Simulation summary

At the HSE level, W$_2$SeS$_3$ (P-6m2) shows an ion-clamped dielectric constant of 10.6, a refractive index of 3.25, a birefringence Δn of 1.305, a below-bandgap Fresnel reflectance of 0.281 and an electronic polarizability volume of 20.4 Å³ per formula unit.
At the r²SCAN level, InSiO$_3$ (P-31m) shows an ion-clamped dielectric constant of 3.58, an ionic dielectric constant of 4.56, a refractive index of 1.89, a birefringence Δn of 0.195, a below-bandgap Fresnel reflectance of 0.095 and an electronic polarizability volume of 7.35 Å³ per formula unit.